Computed values

| crystal | space group | case | theory | remark | equilibrium activation energy of diffusion by Ni vacancies, from its most stable site (Ni-rich) [eV] | equilibrium activation energy of diffusion by Ni vacancies, from its most stable site (Al-rich) [eV] |
|---|---|---|---|---|---|---|
| Ni2Al3 | #164 | solute Os atoms, chemical potentials bounded by the elemental phases or spontaneous vacancy formation, competing compounds not considered | optB86b-vdW on r2SCAN geometries | the same calculation in r2SCAN missed its lab check | 4.71 | 3.17 |